First-principles data

a (111)-oriented tungsten aluminum boride surface (Cmcm, No. 63) was studied in DFT (r2SCAN), where its surface energy per unit area equals 2.17 J m⁻². The (210) surface of LiAl (Pm-3m) was studied in r²SCAN+rVV10, where its surface energy per unit area equals 0.94 J m⁻². Within DFT (r2SCAN), a (001)-oriented MoSi2-type Pd$_{2}$Hf surface is found to have a surface energy per unit area of 1.70 J m⁻². a (0001)-oriented Bi$_{2}$Ti$_{3}$CsSb$_{3}$ surface (P6$_{3}$/mmc, No. 194) (alternative termination) was studied in r²SCAN+rVV10, where its surface energy per unit area equals 0.37 J m⁻². Within r²SCAN+rVV10, a (010)-oriented Hf$_{3}$ThSb surface (Cmcm, No. 63) is found to have a surface energy per unit area of 0.71 J m⁻². a (01$\bar{1}$2)-oriented HfCu$_{2}$Br$_{6}$ surface (R$\bar{3}$, No. 148) was studied in r²SCAN+D4, where its surface energy per unit area equals 0.11 J m⁻². Within r²SCAN+rVV10, a (111)-oriented Tc$_{2}$WSi surface (Fm$\bar{3}$m, No. 225) is found to have a surface energy per unit area of 3.33 J m⁻². Within DFT (PBE), a (100)-oriented CsCl-type AgLa surface is found to have a surface energy per unit area of 0.93 J m⁻². a (31$\bar{1}$)-oriented titanyl bromide surface (C2/m, No. 12) was studied in r²SCAN+rVV10, where its surface energy per unit area equals 0.30 J m⁻². Within DFT (r2SCAN), a (001)-oriented AgPtBa$_{2}$ surface (P2$_{1}$/m, No. 11) is found to have a surface energy per unit area of 0.32 J m⁻². a (001)-oriented NiTh surface (I4$_{1}$/amd, No. 141) (nonmagnetic calculation) was studied in DFT (PBE), where its surface energy per unit area equals 0.93 J m⁻². Within DFT (r2SCAN), a (001)-oriented MoTi$_{4}$SiSb$_{2}$ surface (I4/mcm, No. 140) is found to have a surface energy per unit area of 1.54 J m⁻².